InGaZnO4 in the amorphous state, O atom (bonded to 1 In and 2 Zn; 3.50 Å from the defect) at an O vacancy (charge +2; the missing O was bonded to 2 In and 1 Zn; nearest metals Zn at 2.0 Å, In at 2.1 Å, In at 2.3 Å, Zn at 2.7 Å and Zn at 3.1 Å); r²SCAN (remark: not checked against measurements; a learned potential made the glass; without the cell's charged background, about 0.2 eV higher per unit of positive charge; with the core hole its sign may differ); initial-state oxygen 1s core-electron binding energy minus its mean value in the film without defects: -0.53 eV; defect-induced initial-state shift in the O 1s binding energy of the same atom: 0.03 eV